DFT results

## hexagonal IrCo6 [P-6m2], Pd substitutional on Co (Pd_{Co}) (site 4 of 7), 8.33% Pd
DFT-LDA results
density of states within about 0.4 eV of the Fermi energy: 1.101 states/eV per atom
degree of spin polarisation around E_F: -28.53 %
total spin moment per cell: 18.18 μB
maximum local spin moment: 1.783 μB

## LiBa3Nb2O9 [P-3m1], neutral Li-on-Ba antisite (site 1 of 2), 45-atom cell
HSE06 hybrid DFT results
density of states within about 0.4 eV of the Fermi energy: 0.505 states/eV per atom

## ErAu2In [Fm-3m], neutral In vacancy, 32-atom cell
r2SCAN meta-GGA results
density of states within about 0.4 eV of the Fermi energy: 1.156 states/eV per atom
degree of spin polarisation around E_F: -65.68 %
total spin moment per cell: 22.85 μB
maximum local spin moment: 2.773 μB

## tetragonal PtPdAgGa [P4mm], neutral Ga vacancy (V_{Ga}), 32-atom cell
r2SCAN meta-GGA results
density of states within about 0.4 eV of the Fermi energy: 0.261 states/eV per atom